According to r2SCAN+SOC, a neutral zirconium-on-hafnium antisite in hexagonal HfZrCGe (P-6m2) (supercell of 32 atoms) has a D(E) averaged from about 0.4 eV below to about 0.4 eV above EF of 0.358 states/eV per atom. At the MS1 level, the (110) surface of Pt10GeSi4 (C2/m) (10.7 Å film) (remark: doubtful: it includes the strain energy of another functional's geometry) shows a specific surface energy of 2.16 J/m^2. According to HSE03, orthorhombic SrCaZnP2 (Cmc2_1) has a theoretical direct band gap of 1.685 eV. According to HISS, a neutral sulfur-site vacancy (site 2 of 4) in orthorhombic NbW2MoS8 (Imm2) (supercell of 24 atoms) has a D(E) averaged from about 0.4 eV below to about 0.4 eV above EF of 0.096 states/eV per atom. According to vdW-DF-cx, the (11-20) facet of rhombohedral Ti4Ru (R-3m) (8.8 Å thick layer) has a vacuum work function of 4.37 eV. At the EAM (force field) level, the (110) facet of cubic MgTiAuAg (F-43m) (9.1 Å thick layer) shows a specific surface energy of 0.88 J/m^2. According to r²SCAN, a neutral boron-on-rhodium antisite in cubic MgRh3B (Pm-3m) (supercell of 35 atoms) has a mean outward relaxation of the nearest neighbours around the defect of -1.103 Å and a maximum atomic displacement in the host lattice of 1.162 Å. According to r²SCAN, the (100) facet of orthorhombic Ag2GeS2Se (Cmc2_1) (11.8 Å thick layer) has a specific surface energy of 0.19 J/m^2. According to r²SCAN, trigonal Cs2Rb2KNaAs2 (P3m1) has a mixing energy relative to Rb4KNaAs2 and Cs4KNaAs2 in the P-6m2 structure of 6.590 meV atom⁻¹. According to HSE, the (100) facet of tetragonal Ir4Ni (I4/m) (6.0 Å thick layer) has a vacuum work function of 4.89 eV. According to HSE, substitutional silicon on the gallium site (site 4 of 6) in trigonal Ga3P2As (P3m1) (1 out of 18) has a theoretical largest energy gap near the Fermi level of 1.516 eV and a theoretical electronic gap between occupied and empty levels of 0.000 eV. According to HSE, a neutral nickel-on-cobalt antisite in orthorhombic Rb2CoNi2S4 (Fmmm) (supercell of 36 atoms) has a theoretical largest energy gap near the Fermi level of 2.224 eV, a theoretical electronic gap between occupied and empty levels of 2.224 eV, a total magnetic moment per cell of 3 μ_B and a largest atomic spin magnetic moment of 1.075 μ_B. At the HSE level, N substituting for C in Hf2Ru6C (Fm-3m) (1 in 4) shows a substitution energy of 0.09 eV. According to optB88-vdW, a neutral silver-site vacancy in tetragonal Ag2HgO4 (I4_1/a) (supercell of 28 atoms) has a total magnetic moment per cell of 3.001 μ_B and a largest atomic spin magnetic moment of 0.424 μ_B. At the GGA-PBEsol level, orthorhombic Ca10PbSb5 (Amm2) (far configuration) shows a D(E) averaged from about 0.4 eV below to about 0.4 eV above EF of 0.312 states/eV per atom and a pair binding energy (negative = bound) of -0.029 eV. According to HSE, hexagonal SrPtZn (P-6m2) has a D(E) averaged from about 0.4 eV below to about 0.4 eV above EF of 0.340 states/eV per atom.